First-principles data

Q: What does HSE give for the Ga3NiSr(100) surface in No. 107 (6.4 Å thick layer)?
A: The work function Φ is 3.60 eV.

Q: What does TASK give for the hcp titanium(10-11) surface (19.8 Å thick layer)?
A: The work function Φ is 3.32 eV.
As measured, Ti (hcp, P63/mmc) has a work function of 4.33 eV.

Q: What does r2SCAN+rVV10+SOC give for the Zn4Cu4Hf(100) surface in No. 139 (16.8 Å thick layer)?
A: The work function Φ is 4.75 eV.

Task: estimate the HSE result for a Cl(Se) center (site 3 of 3) in a sheet of ordered ZrS0.5Se1.5 (site fraction 1/18) (remark: doubtful: the k-mesh, or the interpolation on it, may be too coarse).
Answer: work function Φ 5.14 eV

Q: What does r²SCAN give for a (11-20) film of AlAg2Ba (thickness: approx. 11 Å, indexing: ordered cell, substitution: Au for outermost Ag)?
A: The work function Φ is 3.16 eV.

Q: What does DFT-LDA give for the (110) surface of Y4CN in Imma (7.5 Å film)?
A: The work function Φ is 2.08 eV.

Task: estimate the GGA-PBEsol result for the TiWHf2O8(100) surface in No. 35 (10.0 Å thick layer).
Answer: work function Φ 4.49 eV

Q: What does HSE give for the Cu3CoTi4(100) surface in No. 107 (10.7 Å thick layer)?
A: The work function Φ is 4.22 eV.

Q: What does GGA-PBEsol give for the (101) surface of Mg5La4Y in P4/mmm (11.4 Å film)?
A: The work function Φ is 3.01 eV.

Task: estimate the GGA-PBEsol result for a neutral In(Se) center (site 2 of 3) in a sheet of ordered InTe0.25Se0.375S0.375 (calculated in a cell of 32 atoms) (remark: doubtful).
Answer: work function Φ 4.42 eV

Q: What does r²SCAN give for the Sc3SiSe2(001) surface in No. 71 (11.5 Å thick layer)?
A: The work function Φ is 3.05 eV.

Q: What does vdW-DF3-opt2 give for the Sn2Au2Ba(100) surface in No. 129 (9.5 Å thick layer)?
A: The work function Φ is 3.92 eV.

Q: What does mBEEF give for the Cu2Ni(10-11) surface in No. 164 (10.2 Å thick layer)?
A: The work function Φ is 4.95 eV.

Task: estimate the GGA-PBEsol result for the Co5NbSc4(101) surface in No. 123 (12.1 Å thick layer).
Answer: work function Φ 3.67 eV

Task: estimate the r²SCAN result for the Zn3Pd2PtZr3(10-10) surface in No. 189 (18.5 Å thick layer).
Answer: work function Φ 3.89 eV

Task: estimate the HSE result for the Ta3Zr2Ge4(010) surface in No. 14 (10.4 Å thick layer).
Answer: work function Φ 3.60 eV

Q: What does vdW-DF-cx give for the (100) surface of LaPdGeP in P4/nmm (10.4 Å film)?
A: The work function Φ is 3.53 eV.

Q: What does GGA-PBEsol give for the SnPdZr(001) surface in No. 62 (11.8 Å thick layer)?
A: The work function Φ is 4.69 eV.

Task: estimate the GGA-PBEsol result for the (10-10) surface of Sc2TiB6 in P6/mmm (18.5 Å film).
Answer: work function Φ 3.65 eV

Task: estimate the r²SCAN result for a (100) film of CaFeNiAs2 (about 8 Å thick, with P for the outermost As) (remark: doubtful).
Answer: work function Φ 4.21 eV

Task: estimate the mBEEF result for the tellurium(001) surface in No. 221 (13.0 Å thick layer) (remark: doubtful).
Answer: work function Φ 5.04 eV
As measured, Te (phase not stated) has a work function of 4.95 eV (listed as electronic, not thermal, work function).

Task: estimate the GGA-PBEsol result for the (100) surface of UPd2Ge2 in I4/mmm (8.2 Å film) (remark: not the ground state).
Answer: work function Φ 4.12 eV

Task: estimate the GGA-PBEsol result for the FeSrB(100) surface in No. 129 (5.5 Å thick layer).
Answer: work function Φ 3.07 eV

Task: estimate the r²SCAN result for the (100) surface of CaAl4 in I4/mmm (8.6 Å film).
Answer: work function Φ 3.94 eV